Calculated properties

reactant complex of the gas-phase oxidative addition Ir(hfac)(CO) + H2O → IrH(hfac)(OH)(CO), singlet; hfac: hexafluoroacetylacetonate
functional: ωB97X-D3(BJ)
ΔS(298 K, 1 bar) relative to separated reactants: -144.6 J/(mol K)
total Hirshfeld charge of the reactant 1 fragment: -0.27 e

reactant complex (RC) for the ligand-exchange reaction MoCl5 + Al(C2H5)3 → Mo(C2H5)Cl4 + Al(C2H5)2Cl in the gas phase, doublet
functional: ωB97X-D3(BJ)
ΔS(298 K, 1 bar) relative to separated reactants: -180.9 J/(mol K)
total Hirshfeld charge of the reactant 1 fragment: 0.29 e
integrated spin density on the atoms of reactant 1: 0.99

an intermediate of the gas-phase protolysis Pt(CH2CHCH2)2 + HI → Pt(CH2CHCH2)I + CH3CHCH2, singlet, whose only reacting bonds are the old Pt-C and the new Pt-I
functional: ωB97X-D3(BJ)
ΔS(298 K, 1 bar) relative to separated reactants: -140.8 J/(mol K)
r(Pt–H) for the extra bond linking the two reactants: 1.56 angstrom
Mayer bond order of the extra platinum–hydrogen bond connecting the two reactant fragments: 0.81
total Hirshfeld charge of the reactant 1 fragment: 0.36 e

reactant complex of the gas-phase abstraction Cu(acac)2 + NH2 → Cu(CH3C(O)CHC(CH2)O)(acac) + NH3, triplet; acac: acetylacetonate
functional: ωB97X-D3(BJ)
ΔS(298 K, 1 bar) relative to separated reactants: -98.4 J/(mol K)
total Hirshfeld charge of the reactant 1 fragment: 0.06 e
integrated spin density on the atoms of reactant 1: 1.00

reactant complex of the gas-phase reaction HfCp2Cl2 + cyclo[OSiH2OSiH2OSiH2] → Hf(OSiH2OSiH2OSiH2(cyclo[CHCHCHCHCH]))CpCl2, singlet; second reactant: a molecular model of a siloxane ring of three Si; surface modeled: silica
functional: ωB97X-D3(BJ)
ΔS(298 K, 1 bar) relative to separated reactants: -169.3 J/(mol K)
total Hirshfeld charge of the reactant 1 fragment: 0.10 e

reactant complex of the gas-phase abstraction Al(CH3CH(CH3)O)(CH3)2 + CF3 → Al(CH3CH(CH3)O)(CH2)(CH3) + CHF3, doublet
functional: ωB97X-D3(BJ)
ΔS(298 K, 1 bar) relative to separated reactants: -160.0 J/(mol K)
r(Al–C) for the extra bond linking the two reactants: 2.60 angstrom
Mayer bond order of the extra aluminum–carbon bond connecting the two reactant fragments: 0.17
total Hirshfeld charge of the reactant 1 fragment: -0.14 e
integrated spin density on the atoms of reactant 1: 0.16

reactant complex of the gas-phase abstraction Ti(CH3CH(CH3)O)4 + CH3 → Ti(CH3CH(CH3)O)3(CH3C(CH3)O) + CH4, doublet
functional: ωB97X-D3(BJ)
ΔS(298 K, 1 bar) relative to separated reactants: -104.6 J/(mol K)
total Hirshfeld charge of the reactant 1 fragment: -0.01 e
integrated spin density on the atoms of reactant 1: 0.04

reactant complex of the gas-phase protolysis Pt(CH3)2(cod) + CH3CH(CH3)OH → Pt(CH3CH(CH3)O)(CH3)(cod) + CH4, singlet; cod: 1,5-cyclooctadiene
functional: ωB97X-D3(BJ)
ΔS(298 K, 1 bar) relative to separated reactants: -167.3 J/(mol K)
total Hirshfeld charge of the reactant 1 fragment: 0.04 e

intermediate species in the vapor-phase ligand exchange of MoO2F2 with TiCl4 producing MoO2ClF and TiCl3F, singlet, with both the old and the new bonds
functional: ωB97X-D3(BJ)
ΔS(298 K, 1 bar) relative to separated reactants: -159.1 J/(mol K)
total Hirshfeld charge of the reactant 1 fragment: -0.04 e

reactant complex (RC) for the ligand-exchange reaction TiH3Br + SiH4 → TiH4 + SiH3Br in the gas phase, singlet
functional: ωB97X-D3(BJ)
ΔS(298 K, 1 bar) relative to separated reactants: -130.7 J/(mol K)
r(Ti–Si) for the extra bond linking the two reactants: 2.51 angstrom
Mayer bond order of the extra titanium–silicon bond connecting the two reactant fragments: 0.56
r(Ti–H) for the extra bond linking the two reactants: 1.99 angstrom
Mayer bond order of the extra titanium–hydrogen bond connecting the two reactant fragments: 0.25
r(H–Si) for the extra bond linking the two reactants: 1.91 angstrom

the product complex of the gas-phase ligand exchange TaF5 + GeH4 → TaHF4 + GeH3F, singlet
functional: ωB97X-D3(BJ)
ΔS(298 K, 1 bar) relative to separated reactants: -125.9 J/(mol K)
total Hirshfeld charge of the reactant 1 fragment: -0.22 e

exit-channel complex of the gas-phase protolysis PtF6 + HN(CH3)2 ⟶ Pt(N(CH3)2)F5 + HF, triplet
functional: ωB97X-D3(BJ)
ΔS(298 K, 1 bar) relative to separated reactants: -117.6 J/(mol K)
total Hirshfeld charge of the reactant 1 fragment: -0.52 e
integrated spin density on the atoms of reactant 1: 1.05